Computed values

At the detailed balance with unit sticking on rev-vdW-DF2 level, Hacac adsorbed on Si-terminated CoSi2(111) (Hacac: acetylacetone (enol)) (remark: this method missed its lab check on binding energies) shows a log10 of the desorption rate constant in s⁻¹ (200 °C) of 10.3, a log10 of the desorption rate constant in s⁻¹ (300 °C) of 11.8 and a log10 of the desorption rate constant in s⁻¹ (400 °C) of 12.8.